First-principles data

Within r2SCAN + spin-orbit coupling, RaCaSn [Pnma, #62] is found to have a valence-band spin splitting of 0.00 meV, a k-linear spin-splitting coefficient of the valence band of 0.00 eV Å, a spin-orbit-induced spin splitting in the conduction band of 0.00 meV and a conduction-band spin-splitting constant α of 0.00 eV Å.
Within r2SCAN meta-GGA, SrTiPt2Zn [I-4m2, #119] is found to have a Ti 3d electron count per atom (filled states) of 2.9, an occupied Ti 3d band centre relative to EF of -2.30 eV, a Pt 5d electron count per atom (filled states) of 9.2, an occupied Pt 5d band centre relative to EF of -3.79 eV, a Zn 3d electron count per atom (filled states) of 10 and an occupied Zn 3d band centre relative to EF of -7.37 eV.
Sr3Ge5 [Cmcm, #63] was studied in r2SCAN meta-GGA, where its PDOS(EF) of strontium 4d orbitals per eV per atom of Sr equals 0.40, its PDOS(EF) of germanium 4s orbitals per eV per atom of Ge equals 0.026 and its PDOS(EF) of germanium 4p orbitals per eV per atom of Ge equals 0.36.
Y4SbTe3 [Cmmm, #65] was studied in r2SCAN+rVV10, where its real part ε1 of the complex permittivity for 633 nm light equals 2.2 and its ε″(633 nm) equals 2.7.